Simulation summary

| formula | symmetry | system | method | remark | result |
|---|---|---|---|---|---|
| MoTi2In | P4/mmm | - | PET-OMat-S (machine-learned potential) | without LO-TO splitting | highest optical phonon frequency at Γ 280 cm-1 |
| ordered Cd0.2Zn0.8O | R3m | +3% biaxial strain in the (0001) plane, other dimensions held | PBEsol | without LO-TO splitting | highest optical phonon frequency at Γ 523 cm-1 |
| tetracobalt nitride | Pm-3m | - | r²SCAN+rVV10 | - | net spin moment 1.35 μB per atom |
| Ba2SiF8 | C2/m | - | HSE06 | - | calculated energy gap 8.46 eV |
| FeLuNO | P4/mmm | - | LDA | - | net spin moment 0.92 μB per atom |
| BeCs4Sb2 | R-3m | - | HSE06 | - | electron band mass 0.30 m_0 |
| NiZnSi | P42/mmc | - | SCAN | - | cell volume per atom 13.6 Å^3/atom |
| ordered Mg0.75Zn0.25Se | R-3m | - | PBEsol | - | lowest Γ-point phonon frequency excluding acoustic modes (imaginary reported as negative) 51.69 cm-1 |
| AlB2PAs2 | Imm2 | - | PBEsol | doubtful | static dielectric constant 11.3 |
| BFCl2 | Cmcm | at 6 GPa | HSE06+D3 | - | a 5.379 Å; lattice parameter b 4.917 Å; unit-cell parameter c 10.09 Å; crystal density 2.507 g/cm³; ⟨d_NN⟩ 1.517 Å; shortest B–X distance (X in the first shell) 1.319 Å |
| Sc3As2S | P-3m1 | +2.4% biaxial strain in the (0001) plane | r2SCAN | - | strain perpendicular to the (0001) plane -1.701 % |
| CdCa2O3 | P-3m1 | - | r2SCAN | - | cell volume per atom 13.6 Å^3/atom |
| Si4C3Ge | I-42m | - | BEEF-vdW | - | cell volume per atom 12.7 Å^3/atom |
| Pt2Mo-type MoNi2 | Immm | - | OFR2 | - | calculated energy gap 0.00 eV |
| FeSi-type AlPt | - | +3.6% uniaxial strain along [111] | HSE06 | - | lowest Γ-point phonon frequency excluding acoustic modes (imaginary reported as negative) 89.95 cm-1 |
| MgCu2SnSe4 | I-4 | - | r2SCAN | - | cell volume per atom 24.0 Å^3/atom |
| VAl3Fe6Si2 | Cmmm | +0.8% uniaxial strain along [001] | PBEsol | - | DOS near E_F (about ±0.4 eV) 0.748 states/eV per atom; total energy per atom referenced to zero strain 0.632 meV per atom; uniaxial tensile stress (negative in compression) 2.328 GPa |
| BiPb2Sr | P4/mmm | +1.6% biaxial strain in the (110) plane | PBEsol | - | calculated energy gap 0.00 eV |
| PtCs2P2 | Cmcm | - | PBEsol | - | calculated lowest direct band-gap energy E_dir 0.820 eV |
| ordered Mg0.75Zn0.25O | Pm-3m | at 10 GPa | HSE06 | - | calculated energy gap 4.50 eV |
| VMoF6 | R-3 | - | PBEsol | - | cell volume per atom 13.3 Å^3/atom |
| Sn2SiGe3 | Cm | - | PET-MAD-S 1.6 (machine-learned potential) | - | formation enthalpy 0.06 eV per atom |
| Sn3PdLa2 | Cm | - | PBEsol | - | formation enthalpy -0.82 eV per atom |
| ZnCd2SSe2 | Imm2 | - | HSE06 | - | calculated energy gap 1.80 eV |
| CdPd7 | Fm-3m | +2.4% uniaxial strain along [110] | HISS | doubtful | DOS near E_F (about ±0.2 eV) 0.844 states/eV per atom; total energy per atom referenced to zero strain -0.643 meV per atom; uniaxial tensile stress (negative in compression) 0.394 GPa |
| chalcopyrite AGSe | - | - | PBEsol | - | lowest Γ-point phonon frequency excluding acoustic modes (imaginary reported as negative) 24.66 cm-1 |
| beryllium selenide | P42/mnm | - | HSE06+BSE | - | refractive index at λ = 589 nm from the Bethe–Salpeter equation 2.603 |
| Y2PtCu | Amm2 | - | PET-OMAD-S (machine-learned potential) | without LO-TO splitting | highest optical phonon frequency at Γ 181 cm-1 |
| Tl4GeBi2S | I-42m | - | HSE06 | - | cell volume per atom 35.5 Å^3/atom |
| In4GaP4As | I-4m2 | at 2 GPa | PBEsol | without LO-TO splitting | highest optical phonon frequency at Γ 344 cm-1 |
| Mg2GeSiP4 | I-4 | - | HSE06 | - | formation enthalpy -0.44 eV per atom |
| α-MgCl2 | R-3m | +5.4% shear strain between [1-100] and [11-20] | rVV10 | - | lowest Γ-point phonon frequency excluding acoustic modes (imaginary reported as negative) 146.3 cm-1 |